formula, system, functional, remark, result
amorphous InGaZnO4 with 6.9 OH groups per square nanometer, "reaction O-Hf(NMe2)3* + H2O → O-Hf(NMe2)2(OH)* + HNMe2 (co-reactant's ligand exchange; following O-H* + Hf(NMe2)4 → O-Hf(NMe2)3* + HNMe2; the grafted Hf is bonded to one O and one OH of the surface), 1.16 nm² cell", HSE06-D3(BJ)//r2SCAN+rVV10, not checked against measurements; one patch of a glass that a learned potential made; other bonds change too, E_rxn (separated products vs. separated reactants) -0.89 eV; reaction energy excluding product desorption (separated reactants to adsorbed products) -1.67 eV; desorption energy of the volatile product 0.78 eV
gas-phase ion-pair formation e⁻ + Sb(OEt)2 → Sb(OEt)⁻ + OEt⁺ (rearranged) + e⁻, -, ωB97M-V//ωB97X-D3(BJ), not checked against measurements, thermochemical threshold Eth(0 K) 7.90 eV
the gas-phase dissociative ionization e⁻ + SiH2(tBu) → SiH(tBu) + H⁺ + 2 e⁻, -, ωB97M-V//ωB97X-D3(BJ), not checked against measurements, thermochemical threshold Eth(0 K) 16.20 eV
SiO adsorbed on W(110), -, detailed balance with unit sticking on r2SCAN+rVV10//rev-vdW-DF2, the same calculation in rev-vdW-DF2 missed its lab check on binding energies, log₁₀ of the desorption rate coefficient in s⁻¹ at 200 °C -24.7; log₁₀ of the desorption rate coefficient in s⁻¹ at 300 °C -17.5; log₁₀ of the desorption rate coefficient in s⁻¹ at 400 °C -12.5
AlSb, molybdenum atom occupying an aluminum lattice site, DD-RSH-CAM, a charge may not be stable, lowest stable defect charge state -2 e
an O vacancy with added 2 H near the interface of amorphous Al2O3 on amorphous InGaZn4O7, 0.7 Å into the amorphous Al2O3 from interface 1, HSE06, one site in one model; includes a wider rearrangement of the stack; not checked against measurements, "binding energy against dissociation into 2 free H atoms (positive = bound), with charge +1 conserved 2.48 eV; binding energy against dissociation into 2 free H atoms (positive = bound), with charge 0 conserved 4.67 eV"
gas-phase ion-pair formation e⁻ + GaMe(OH2) → Ga(OH2)⁺ + CH3⁻ + e⁻, -, B2GP-PLYP-D3(BJ)//ωB97X-D3(BJ), not checked against measurements, thermochemical threshold Eth(0 K) 7.77 eV
bare Ru(0001), "reaction [C5H6O2]H* + Hf(NEtMe)4 → [C5H6O2]Hf(NEtMe)3* + HNEtMe (Hf(NEtMe)4 = tetrakis(ethylmethylamido)hafnium) at a full inhibitor layer of acetylacetone (enol) (bound by Hacac → C5H7O2* + ½ H2; 2.5 per nm²), 1.57 nm² cell", r2SCAN+rVV10, -, "dTS(H–N), reacting atoms 1.08 Å; dTS(Hf–O), reacting atoms 3.33 Å; dTS(O–H), reacting atoms 1.52 Å; dTS(Hf–N), reacting atoms 2.27 Å"
amorphous SiO2 surface bearing 4.1 OH groups per nm², "reaction O-H* + Ru(acac)2(CO)2 → O-Ru(acac)(CO)2* + Hacac (Ru(acac)2(CO)2 = bis(acetylacetonato)dicarbonylruthenium) at a full inhibitor layer of acetic acid (bound by AcOH + OH* → C2H3O2* + H2O; 3.4 per nm²), 1.45 nm² cell", HSE06-D3(BJ)//r2SCAN+rVV10, "not checked against measurements; crowded by its periodic images; from a constrained structure, not a true saddle; one patch of a glass that a learned potential made; other bonds change too; the slab has a lower form", activation barrier relative to the adsorbed state 2.45 eV
gaseous GeMe3(OAc), name: (acetato)trimethylgermane, PBE0-D3(BJ)//ωB97X-D3(BJ), not checked against measurements, ionisation energy (vertical) 9.64 eV; adiabatic ionization energy 8.69 eV
"H-transfer step from adsorbed (CH3)3CNH2 to the Mo(110) surface, (CH3)3CNH2* → (CH3)3CNH* + H*", -, rev-vdW-DF2, -, length of the breaking N-H bond in the transition state 1.34 Å; TS imaginary mode frequency with a frozen slab (absolute value) 1294 cm^-1; net Bader charge on the adsorbate in the activated complex -0.36 e; ZPE correction to the forward barrier -0.20 eV
reaction RuCl2(NH2)(g) + e⁻ → RuCl(NH2)(g) + Cl⁻(g), -, r2SCAN-D4//ωB97X-D3(BJ), not checked against measurements, thermochemical threshold Eth(0 K) -0.25 eV